Computed values

SnGe₅ (space group P2₁, No. 4), neutral H interstitial (Hᵢ), 24-atom cell by DFT-r2SCAN -> largest shift of a host atom 0.635 Å
Zn₂AuZr (space group F4̄3m, No. 216), (110) surface plane, 9.1 Å film by DFT-r2SCAN -> surface energy 1.26 J/m2
SnIrCa (space group P6̄2m, No. 189) by MS0 (remark: doubtful: it includes the strain energy of another functional's geometry) -> energy of formation -0.50 eV/atom
Y6FeIn2 (space group P-62m), neutral In vacancy, 27-atom cell by HISS -> density of states within about 0.4 eV of the Fermi level 0.557 states/eV per atom, spin polarisation near the Fermi level 20.58 %, net spin moment of the cell 5.341 μB, largest spin moment on one atom 2.577 μB
IrCuS₂, thin (112̄0)-oriented layer, about 14 Å thick (on the ordered crystal's own axes), with Ru for the outermost Ir by DFT-PBEsol -> work function 4.77 eV
NiCoFe₂Ge₈ (space group Immm, No. 71) by DFT-r2SCAN -> density of states within about 0.4 eV of the Fermi level 0.270 states/eV per atom, spin polarisation near the Fermi level 32.49 %, largest spin moment on one atom 1.066 μB, energy of mixing from FeCoGe4 and FeNiGe4 in the Cmmm structure 2.579 meV/atom
C49 HfGe₂, (110) surface plane, 7.3 Å film by DFT-r2SCAN -> surface energy 1.61 J/m2
geikielite (TiMgO₃), Ca-on-Mg substitution (Ca_Mg), 1 in 14 by SevenNet-0+D3(BJ) (machine-learned potential) -> substitution energy -0.43 eV
wolframite-type VFeO₄ by HISS (remark: not the ground state) -> net moment 0.83 μB/atom
Ni₇Mo (space group P6̄m2, No. 187), neutral missing Ni atom (v_Ni) (site 3 of 3), 24-atom cell by mBEEF -> density of states within about 0.4 eV of the Fermi level 1.379 states/eV per atom
ordered CaLaAl₀.₅Ga₀.₅S₄ (space group Pm, No. 6) by DFT-HSE06 -> mean distance from Al to its 4 nearest neighbours 2.227 Å, mean distance from Ga to its 4 nearest neighbours 2.255 Å
MoSc₂O₆ (space group P4₂/mnm, No. 136), (001) surface plane, 9.3 Å film by DFT-HSE06 -> electron affinity 2.23 eV
SrMgZn3O5 (space group Cm) by rigid-ion Morse (force field) -> bulk modulus 106 GPa
Zn₂MgSSe₂ (space group I4̄m2, No. 119), (100) surface plane, 9.9 Å film by DFT-r2SCAN -> theoretical band gap 2.71 eV
Sn₂Ag₂Ba₃ (space group C2/m, No. 12), (010) surface plane, 12.4 Å film by DFT-r2SCAN -> surface energy 0.64 J/m2
Au₃Mn, thin (0001)-oriented layer, about 9 Å thick, with Pt for the outermost Au by DFT-HSE06 -> net moment 1.20 μB/atom